Within PBEsol ΔSCF on r²SCAN+rVV10 geometries, an O atom (in Cl3MoO; bonded to Mo) of the adsorbed product of the step O-H* + MoOCl4 → O-MoOCl3* + HCl on hydroxylated monoclinic HfO2(-111), with 2.3 terminal OH and 2.3 bridging OH per nm² (coverage 0.76 per nm²) (remark: its lab check passed, but had no case like this; the product may have lower forms; less sure, as electrons probably drifted into a level that the hole pulls down) is found to have an O 1s core-level binding energy (CLBE, from the surface's pre-adsorption vacuum level, aligned to one measured peak) of 536.13 eV and an O 1s core-level shift with respect to the substrate line of 0.78 eV.
An O atom (neighbours Zn at 1.96 Å (which has 4 O), Zn at 1.97 Å (4 O), In at 2.06 Å (4 O); 2.31 Å from the defect) at interstitial H (charge -1; as H on metal; nearest metals In at 1.8 Å, Zn at 2.0 Å, In at 2.2 Å, In at 2.7 Å and Zn at 2.8 Å) in am-InGaZnO4 was studied in LAK ΔSCF on r²SCAN geometries (remark: not checked against measurements; a learned potential made the glass; usually not the lowest form at this charge; without the cell's charged background, about 0.2 eV higher per unit of positive charge), where its O 1s chemical shift in binding energy, referenced to the average of all O sites in the defect-free film equals -0.87 eV.
Within optB88-vdW//rev-vdW-DF2, an adlayer of AlCl on Al/Ir-terminated IrAl(110) (1.02 nm² cell) (remark: not checked against measurements) is found to have an average adsorption energy per adsorbate at a coverage of 1.0 nm⁻² (negative if bound) of -3.25 eV, an average adsorption energy per adsorbate at a coverage of 2.9 nm⁻² (negative if bound) of -3.22 eV, an average adsorption energy per adsorbate at a coverage of 3.9 nm⁻² (negative if bound) of -3.23 eV, an average adsorption energy per adsorbate at a coverage of 4.9 nm⁻² (negative if bound) of -3.18 eV, an average adsorption energy per adsorbate at a coverage of 5.9 nm⁻² (negative if bound) of -3.13 eV and an average adsorption energy per adsorbate at a coverage of 6.8 nm⁻² (negative if bound) of -3.05 eV.
Within HISS + transition-state theory with r²SCAN prefactors, interstitial H in amorphous In-Ga-Zn oxide (In:Ga:Zn = 2:2:1) (168-atom sample no. 6) (remark: a learned potential made the glass; the activation energy is too high, to judge by measurements; corrected for the glass's own relaxation) is found to have a lg(D / cm² s⁻¹) at 100 °C for q = +1 of -18.0, a lg(D / cm² s⁻¹) at 200 °C for q = +1 of -14.6, a lg(D / cm² s⁻¹) at 300 °C for q = +1 of -12.4 and a lg(D / cm² s⁻¹) at 400 °C for q = +1 of -10.8.
Within r²SCAN+rVV10, the band of the Ge-Si stretch of SiH3 bonded to Ge (2 modes per cell) at the reacting site after the step Si2H6(g) → SiH3* + SiH3* (at the two atoms of one dimer (bare Ge and bare Ge)) on otherwise H-covered Si(001)-2×1 (2.4 nm² cell) (remark: the product may have lower forms) is found to have a d_avg of the bonds involved in the stretching mode of 2.372 Å and a bond-projected interatomic force constant in Cartesian coordinates of 8.6 eV/Å².
the reaction Mo(EtCp)* + O* → Mo* + cyclo[C(CH2CH3)(O)CHCHCHCH]* on Mo(110) was studied in rev-vdW-DF2 (remark: a lower path, on which other bonds change too, may exist), where its TS Mo···C distance (bond cleavage) equals 3.10 Å, its transition-state C–O distance for the bond being formed equals 1.80 Å, its magnitude of the TS imaginary frequency with the slab atoms held fixed equals 413 cm-1, its net Bader charge on the adsorbate in the activated complex equals -1.81 e and its zero-point vibrational energy correction to the forward reaction barrier equals 0.02 eV.
Ag on Si's site in α-quartz SiO2 [P3221] (charge 0, spin 1/2, about C2 symmetry, nucleus: Ag with 4 O at 1.89 to 2.05 Å, part of the defect, 2.05 Å from the atom with the most spin) was studied in DD-PBE0 on HSE06 geometries (remark: transition-metal guests' couplings missed their lab check; HSE06, which gave the structure, may spread the hole too far; the orbital term is left out, and may be large), where its ¹⁰⁷Ag dipolar hyperfine coupling T (A_∥ = a_iso + 2T) equals 33.7 MHz.
Within DFT-r2SCAN, a Zn atom (bonded to 4 O at 1.97 to 2.02 Å) in amorphous phase of In-Ga-Zn-O with 1:1:2 cation stoichiometry (non-defective cell, melt-quench realization 5) (remark: such values missed their lab check; a learned potential made the glass) is found to have a nuclear quadrupole coupling constant C_Q of ⁶⁷Zn of -10.6 MHz and an electric-field-gradient (EFG) asymmetry η of 0.56.
gaseous RhOBr2 (name: dibromooxorhodium) was studied in ωB97M-V//ωB97X-D3(BJ) (remark: not checked against measurements), where its vertical IE equals 10.19 eV, its adiabatic ionization potential equals 10.14 eV, its adiabatic electron affinity E_ea equals 3.66 eV and its negative-ion vertical detachment energy equals 4.27 eV.
The reaction [C4H9O3P]H* + HfCp(NMe2)3 → [C4H9O3P]Hf(C5H5)(NMe2)2* + HNMe2 (HfCp(NMe2)3 = (cyclopentadienyl)tris(dimethylamido)hafnium) at a full inhibitor layer of butylphosphonic acid (bound by BuPO3H2 → PC4H10O3* + ½ H2; 5.7 per nm²), less one molecule per cell, on Ru(0001) (clean surface) (supercell area of 1.57 nm²) was studied in rev-vdW-DF2//r²SCAN+rVV10 (remark: not checked against measurements; a spectator ligand has slipped on or left its metal; the reference layer relaxed to a lower form), where its reaction energy to the adsorbed products, relative to the separated reactants equals 1.86 eV.
Al0.75Sc0.25N with 16.7% cation-site Gd doping in the layered-hexagonal (h-BN-type) phase, layers held planar (zero pressure, one Al28Sc12Gd8N48 SQS) was studied in r²SCAN+rVV10, where its mean q_B(Al) equals 2.49 e, its mean q_B(Gd) equals 1.86 e, its mean q_B(Sc) equals 1.89 e and its mean q_B(N) equals -2.23 e.
Within RPBE, diffusion of the N self-interstitial along the (10-12) twin boundary in WC-type TaN (remark: not checked against measurements) is found to have a migration barrier E_m, [1-210] direction of 0.93 eV, a migration barrier E_m, [10-1-1] direction of 3.14 eV, a lowest-direction migration energy relative to bulk of -1.49 eV and a migration barrier in the easiest direction minus the bulk's, plus the segregation energy of -6.17 eV.